Formula	Symmetry	Case	Method	Remark	Result
MgO	-	B(Mg)–B(Mg) complex, charge 0, C2 symmetry, local vibrational mode: the 2nd highest of 6, shared by the defect's B and B	r2SCAN	its lab check passed, but had no case like this; the structure may be metastable in r2SCAN	harmonic frequency shift Δω of the defect with a ¹⁰B–¹⁰B pair relative to ¹¹B–¹¹B 30.9 cm^-1
β-Si3N4	#176	P(Si)–B(Si) complex, charge 0, C1 symmetry, local vibrational mode: the 5th highest of 6, in a phonon gap	r2SCAN	its lab check passed, but had no case like this; may lie within the host's longitudinal optical band	isotopic shift Δν in the harmonic approximation (¹⁰B relative to ¹¹B at the B atom of the defect) 9.8 cm^-1
Si	-	N(i)–Sb(Si) complex, charge 0, Cs symmetry, local vibrational mode: the highest of 3	r2SCAN	-	harmonic ¹⁴N → ¹⁵N isotope shift for the defect N atom -27.0 cm^-1
polar orthorhombic HfO2	#29	O(i)–H(i) complex, charge +1, at a 3-fold site of O, C1 symmetry, local vibrational mode: the highest of 4, mainly a stretch of O-H	r2SCAN	the structure may be metastable in r2SCAN	deuterium isotopic shift Δν in the harmonic approximation (D substituted for the defect H) -987.0 cm^-1; harmonic isotopic frequency ratio ω_H/ω_D (D substituted for the H atom of the defect) 1.375; harmonic wavenumber shift Δν for ¹⁸O-for-¹⁶O substitution at one oxygen atom 0.97 Å from the defect's hydrogen -11.4 cm^-1
α-Al2O3	#167	H(i)–F(O) complex, charge 0, C1 symmetry, local vibrational mode: the 2nd highest of 3	r2SCAN	-	deuterium isotopic shift Δν in the harmonic approximation (D substituted for the defect H) -364.7 cm^-1; harmonic isotopic frequency ratio ω_H/ω_D (D substituted for the H atom of the defect) 1.361
zinc-blende SiGe	F-43m	Sn on Ge's site next to interstitial H, an ordered alloy, charge -1, C3v symmetry, local vibrational mode: the 4th highest of 4, mostly of atoms other than the defect's H, in a phonon gap	r2SCAN	its lab check passed, but had no case like this; the cell may be too small	harmonic frequency shift on substituting ³⁰Si for ²⁸Si at a neighboring site 1.61 Å from the defect H atom -7.0 cm^-1
Ge	-	Si(Ge)–N(Ge) complex, at the measured lattice, charge 0, Cs symmetry, local vibrational mode: the highest of 5, shared by the defect's Si and N	r2SCAN	-	harmonic ¹⁴N → ¹⁵N isotope shift for the defect N atom -16.8 cm^-1; ²⁸Si→³⁰Si isotope shift of the harmonic frequency for the defect's Si atom -5.3 cm^-1
wurtzite GaN	P63mc	interstitial H next to interstitial N, charge 0, C1 symmetry, local vibrational mode: the 3rd highest of 8, a bend or wag of H across its bond to N	r2SCAN	-	isotopic shift in harmonic frequency on replacing ¹⁴N with ¹⁵N at a site 1.02 Å from the defect's H -1.6 cm^-1